Calculated properties

1. InGaAsSb (Pmm2): vdW-DF3-opt2 computed energy gap between occupied and unoccupied states 0.000 eV
2. Hg10SSeTe8 (P1), Bi substituting for Te (site 7 of 8), 1 in 16: HSE06 computed energy gap between occupied and unoccupied states 0.000 eV
3. 24R-silicon carbide (R3m), Cu at the Si position ($\mathrm{Cu_{Si}}$) (site 5 of 8), 12.5% Cu: LDA computed energy gap between occupied and unoccupied states 0.000 eV
4. Rb2CaMgBi2 (P-4m2), neutral Rb-on-Ca antisite, 24-atom cell: sX-LDA computed energy gap between occupied and unoccupied states 0.000 eV, net μ$_{spin}$ per cell 1 Bohr magnetons, maximum site-projected spin moment 0.136 Bohr magnetons
5. InSb$_{5}$Te$_{9}$ (Cm), Br at the Te position ($\mathrm{Br_{Te}}$) (site 4 of 9), 5.56% Br: r2SCAN+D3(BJ) computed energy gap between occupied and unoccupied states 0.000 eV
6. ordered Cd$_{0.75}$Hg$_{0.25}$Se$_{0.75}$Te$_{0.25}$ (P3m1), Sb at the Cd position ($\mathrm{Sb_{Cd}}$) (site 1 of 3), 8.33% Sb: SOGGA computed energy gap between occupied and unoccupied states 0.000 eV
7. W2MoSe2Te4 (P3m1), neutral W vacancy (next to 6 Se), 36-atom cell: RS-DDH (remark: doubtful: the moment doesn't fit the electron count, so bands are partly filled on this k-mesh) computed energy gap between occupied and unoccupied states 0.000 eV, net μ$_{spin}$ per cell 1.5 Bohr magnetons, maximum site-projected spin moment 0.167 Bohr magnetons
8. YIrZn$_{4}$ (F$\bar{4}$3m), neutral Ir-on-Y antisite defect ($\mathrm{Ir_{Y}}$), 24-atom cell: BLYP computed energy gap between occupied and unoccupied states 0.000 eV